Computed values

crystal; symmetry; system; method; remark; result; expt.
WNbP2Cl2; #187; -; PBE; -; density of states within about 0.2 eV of the Fermi level 0.548 states/eV per atom; -
W3Mo2; #12; +2% biaxial strain in the (010) plane; PBE; -; "longest distance from Mo to its first shell of neighbours 2.809 Å; strain normal to the (010) plane -1.697 %"; -
Ni2AuAlSb2; #160; -2.4% biaxial strain in the (0001) plane; PBEsol; -; "lattice constant a 4.061 Å; lattice constant c 21.69 Å; density 9.406 g/cm³; mean distance to the nearest neighbour 2.520 Å; shortest distance from Sb to its first shell of neighbours 2.469 Å; longest distance from Sb to its first shell of neighbours 3.008 Å"; -
Nb2CN; P4/mmm; -; optB88-vdW; -; "density of states within about 0.2 eV of the Fermi level 0.462 states/eV per atom; mean Fermi velocity 7.468 10⁵ m/s"; -
ScInN2; P4/mmm; -; r2SCAN; -; computed band gap 0.98 eV; -
ZrMoS4; #187; -; LDA; doubtful; density of states within about 0.2 eV of the Fermi level 0.183 states/eV per atom; -
paraelectric LiNbO3; #167; +3% biaxial strain in the (0001) plane, other dimensions held; rev-vdW-DF2; -; "energy relative to the unstrained cell 19.93 meV/atom; mean in-plane stress, positive in tension 8.583 GPa"; -
Ni2SeTe; #115; -; RPBE; -; density of states within about 0.4 eV of the Fermi level 0.941 states/eV per atom; -
Ti2GeSi3; Amm2; -; PW91; -; density of states within about 0.2 eV of the Fermi level 0.822 states/eV per atom; -
Ge2SeTe; #8; +2.4% shear strain between [100] and [010]; r2SCAN; doubtful: a label or description may not fit the structure that was computed; "energy relative to the unstrained cell 0.752 meV/atom; shear stress 0.337 GPa"; -
Ni11Ge2Te4; P4mm; at 4 GPa; vdW-DF2; -; density of states within about 0.4 eV of the Fermi level 0.687 states/eV per atom; -
CsCoSiO4; #33; -; PBE+U; -; volume 17.7 Å³ per atom; -
SnSiO4; #109; -; PBE; -; mean electron effective mass 0.26 electron masses; -
CeCdCuO4; #107; +1% uniaxial strain along [110]; r2SCAN; -; "density of states within about 0.2 eV of the Fermi level 0.122 states/eV per atom; energy relative to the unstrained cell 0.990 meV/atom; uniaxial stress, positive in tension 2.785 GPa"; -
Si3GeSn2; #22; -; MACE-MPA-0 (machine-learned potential); -; formation energy 0.31 eV per atom; -
BiRuO3; P4mm; at 10 GPa; LDA; -; computed band gap 0.00 eV; -
diamond-cubic Si; #227; at 8 GPa; GW (G0W0@PBE); -; computed band gap 0.97 eV; Si (adamantine, Fd-3m) at ambient pressure: band gap = 1.12 eV (300 K)
LaYO3; #156; -1.2% biaxial strain in the (0001) plane; PET-OMat-S (machine-learned potential); -; volume 15.1 Å³ per atom; -
GeBi3SbTe7; #156; -0.75% biaxial strain in the (0001) plane; HSE06@PBE; -; computed band gap 0.62 eV; -
TiHfN2; #187; -; PET-OMat-S (machine-learned potential); -; "shear modulus (Hill average) 85.23 GPa; Young's modulus (Hill average) 225.1 GPa; Poisson's ratio (Hill average) 0.320; longitudinal speed of sound in a polycrystal 6.213 km/s; transverse speed of sound in a polycrystal 3.194 km/s; elastic Debye temperature 457.2 K"; -
Na2Sb4O11; #167; -1% biaxial strain in the (10-10) plane; PBEsol; -; "energy relative to the unstrained cell 1.867 meV/atom; mean in-plane stress, positive in tension -2.441 GPa"; -
Fe3Co2; #139; -; PBEsol; -; formation energy -0.02 eV per atom; -
Ag2MnSnS4; #121; +1% biaxial strain in the (001) plane; revPBE; doubtful; "density of states within about 0.2 eV of the Fermi level 0.066 states/eV per atom; spin polarisation near the Fermi level 19.34 %"; -
WTeMo2O12; #8; -0.5% biaxial strain in the (001) plane; PBEsol; -; mean electron effective mass 0.64 electron masses; -